CH3C(C)CHC(C)CH3* dissociation into CH3C(C)CH* and CH3CC* on Ru(0001) was studied in rev-vdW-DF2, where its C–C separation in the transition state of the bond undergoing scission equals 2.09 Å, its TS imaginary mode frequency with a frozen slab (absolute value) equals 371 cm⁻¹, its net Bader charge of the adsorbate at the transition state equals -1.14 e and its E_ZPE(TS) − E_ZPE(IS) equals -0.10 eV.

Within B2GP-PLYP-D3(BJ)//ωB97X-D3(BJ), the gas-phase dissociative ionization e⁻ + phenol → Ph⁺ + OH + 2 e⁻ (remark: this method's mean absolute error is over its lab check's limit) is found to have a thermochemical threshold at 0 K of 12.87 eV.

gaseous Nb(vinyl)Cl3 (name: trichloro(vinyl)niobium) was studied in ωB97M-V//ωB97X-D3(BJ) (remark: not checked against measurements), where its adiabatic ionization energy (AIE) including structural rearrangement of the cation equals 7.39 eV.

the reaction AlH(CH3)2* + TiI4* → AlH(CH3)2I* + TiI3* on Al-terminated γ-TiAl(110) was studied in optB88-vdW//rev-vdW-DF2 (remark: this method puts whole depositions too far uphill; an adsorbed state has a lower form, perhaps behind a barrier; an adsorbate has partly split), where its energy of reaction with all species adsorbed separately equals -1.26 eV.

Within transition-state theory on ωB97M-V//PBE0-D3(BJ), the gas-phase reaction WCl4 + NH3 → WCl3(NH2) + HCl (remark: not checked against measurements; the barrier from the reactants' complex may be much higher) is found to have a log10 k_eff (s⁻¹) per molecule at 100 Pa co-reactant pressure and 200 °C of -1.7, a log10 k_eff (s⁻¹) per molecule at 100 Pa co-reactant pressure and 300 °C of -0.8 and a log10 k_eff (s⁻¹) per molecule at 100 Pa co-reactant pressure and 400 °C of -0.1.

A Ga atom (bonded to 4 O; 3.11 Å from the defect) at interstitial H (charge -1; as H on metal; nearest metals In at 1.8 Å, In at 1.9 Å, Ga at 3.1 Å, Ga at 3.2 Å and Zn at 3.4 Å) in amorphous InGaZnO4 was studied in HSE06 on r2SCAN geometries (remark: such values missed their lab check; a learned potential made the glass; usually not the lowest form at this charge; includes a lasting rearrangement of the glass), where its ⁷¹Ga QCC (C_Q) equals -14.0 MHz.

Within PBEsol on r2SCAN+rVV10 geometries, an unsupported (100) nanosheet comprising 6 cationic layers of antipolar Pbca-Hf0.5Zr0.5O2 (indexed on a 10.0 × 5.2 × 5.1 Å cell, Hf and Zr in alternate planes, with 1 × (O replaced by NH) on each face per 27 Å² cell) (remark: not checked against measurements) is found to have a specific surface energy (mean of both faces, relative to the crystal and free NH3 and H2O at 0 K) of 2.58 J/m2, an E − E_ref (ref.: bulk monoclinic P21/c with isolated NH3 and H2O at 0 K) of 751.2 meV per cation, an E(parent bulk) − E(monoclinic P21/c bulk) of 40.9 meV per cation and an E_sub per O replaced by NH (referenced to the clean slab, NH3 consumed, H2O formed, negative if favored) of 1.233 eV.

The reaction O-H* + Ru(dmbd)(CO)3 → O-Ru(CO)3(dmbd·H)* (Ru(dmbd)(CO)3 = tricarbonyl(2,3-dimethylbutadiene)ruthenium) on amorphous Al2O3 film surface with an areal OH density of 7.2/nm² (1.11 nm² cell) was studied in optB88-vdW//r2SCAN+rVV10 (remark: r2SCAN+rVV10 missed its lab check on barriers; a lower path may exist; one patch of a glass that a learned potential made; the slab has a lower form), where its ΔE‡ (from the adsorbed state) equals 1.24 eV and its transition-state level, with the zero of energy at the separated reactants equals 0.11 eV.

Within r2SCAN on r2SCAN+rVV10 geometries, a Hf atom (in Cl3Hf; bonded to 3 Cl, and to 2 O of the surface) of reacted HfCl4 (split into Cl3Hf (on Mo and O) and Cl (on Mo)) on p(2×1)-O/Mo(110) (0.5 ML, threefold hollow) (coverage 0.89 per nm²) (remark: other products may be lower) is found to have an initial-state Bader charge of Hf (no core hole) of 2.35 e, a Bader charge on Hf in the core-hole state, including the charge of the hole of 2.18 e and an adsorbate Bader electron gain in the core-hole state (overstates charge transfer) of 1.00.

Within PBE0-D3(BJ)//ωB97X-D3(BJ), the exchange reaction B(CH3)3(g) + SiH2Cl2(g) → BCl(CH3)2(g) + SiH2ClCH3(g) (remark: not checked against measurements) is found to have a ΔH_rxn at 298 K of -11.6 kJ mol⁻¹.

Within r2SCAN+rVV10, AlMe3 adsorbed on bare rutile SnO2(110) (coverage 0.78 per nm², reacted: split into AlCH3 (on O) and C2H6 (unbound), 2 Al-C bonds opened and 1 C-C bond formed) (remark: not checked against measurements; electrons probably enter the slab's conduction band, so it's sensitive to the cell and method; depends on the slab's thickness; counts from the monomer, though the vapour can be largely dimers; other products may be lower) is found to have a reactive adsorption energy relative to the gas-phase molecule (negative = exothermic) of -3.92 eV.

CH3NC(CH3)NCH2 adsorbed on the Al/Co termination of CoAl(110) was studied in r2SCAN+rVV10//rev-vdW-DF2 (remark: the same calculation in rev-vdW-DF2 missed its lab check; the slab's lower magnetic state isn't used), where its E_ads (negative if bound) equals -3.37 eV and its formation energy relative to CH4(g), NH3(g) and H2(g) equals 3.55 eV.